Calculations on the reaction H₂* + Cl* → HCl* + H* on Al/Co-terminated CoAl(110) with r2SCAN+rVV10//rev-vdW-DF2 (remark: the same calculation in rev-vdW-DF2 missed its lab check; only an estimate, as no saddle converged; the slab's lower magnetic state isn't used) yield a reaction barrier referenced to the separately adsorbed reactants of 1.32 eV.
With rev-vdW-DF2, we obtain for the surface reaction N₂H₄* + Cl* ⟶ NH₂NH* + HCl* on the Mo(111) slab (remark: this method missed its lab check; freeing the products takes more than this barrier; a reactant or product has no intact minimum) a reaction barrier referenced to the separately adsorbed reactants of 1.34 eV.
Calculations on the reaction Ru(C2H5)Cp(CO)2* + O* → Ru(cyclo[CCHCHCHCH])(C2H5)(CO)2* + OH* on Ru(10-15) with r2SCAN+rVV10//rev-vdW-DF2 (remark: the same calculation in rev-vdW-DF2 missed its lab check) yield a reaction barrier referenced to the separately adsorbed reactants of 1.39 eV.
With r2SCAN+rVV10//rev-vdW-DF2, we obtain for the surface reaction CH₂NC(CH₃)NC* + O* ⟶ CHNC(CH₃)NC* + OH* on the Rh(111) slab (remark: the same calculation in rev-vdW-DF2 missed its lab check; the slab's lower magnetic state isn't used) a reaction barrier referenced to the separately adsorbed reactants of 1.12 eV.
Calculations on the elementary step TiF₄(ads) + H(ads) → TiF₃(ads) + HF(ads) on C54-TiSi₂(111) with Si termination with RPBE//rev-vdW-DF2 (remark: the saddle is only one stage's, and another may be higher; DFT didn't follow the whole path) yield a reaction barrier referenced to the separately adsorbed reactants of 1.74 eV.
Calculations on the surface reaction WO₂(CH₃)Cl* + H* ⟶ WO₂Cl* + CH₄* on the W(110) slab with optB88-vdW//rev-vdW-DF2 (remark: the same calculation in rev-vdW-DF2 missed its lab check; the saddle is only one stage's, and another may be higher; DFT didn't follow the whole path) yield a reaction barrier referenced to the separately adsorbed reactants of 1.42 eV.
Calculations on the reaction Ir(C2H4)2(acac)* + H* → Ir(C2H4)2* + Hacac* on Ir(111) (Hacac: acetylacetone (enol), acac: acetylacetonate) with RPBE//rev-vdW-DF2 (remark: only an estimate, as no saddle converged) yield a reaction barrier referenced to the separately adsorbed reactants of 0.12 eV.
Calculations on the reaction AlH3* + CuCl* → AlH3Cl* + Cu* on Cu(111) with rev-vdW-DF2 (remark: this method missed its lab check; a lower path, on which other bonds change too, may exist; further bonds break past the saddle) yield a reaction barrier referenced to the separately adsorbed reactants of 0.21 eV.
Calculations on SiF_ads + H_ads -> HF_ads + Si_ads on Mo₃Si(110) (Si-terminated) with RPBE//rev-vdW-DF2 yield a reaction barrier referenced to the separately adsorbed reactants of 1.75 eV.
With rev-vdW-DF2, we obtain for the reaction IrCl3* + SiCl3* → IrCl2* + SiCl4* on Si-terminated IrSi(011) (axes b < a < c) (remark: this method missed its lab check; a bond is so stretched that an adsorbate may be little more than its pieces; the barrier may be far too high, as the path may not begin at the reactant's lowest pose; the path may not begin at the reactant's pose; further bonds break past the saddle) a reaction barrier referenced to the separately adsorbed reactants of 1.53 eV.
Calculations on the reaction MoF6* + H* → MoF5* + HF* on Si-terminated tetragonal MoSi2(112) precovered with 7.3 H per nm² (simulation cell of 1.24 nm² in the surface plane) with rev-vdW-DF2 (remark: this method missed its lab check on clean surfaces' barriers; the surface itself rearranges; the layer rearranges into a higher form than its reference, and a lower one may exist; a ligand has nearly left the adsorbed molecule; a lower path, on which other bonds change too, may exist) yield a reaction barrier referenced to the separately adsorbed reactants of 2.28 eV.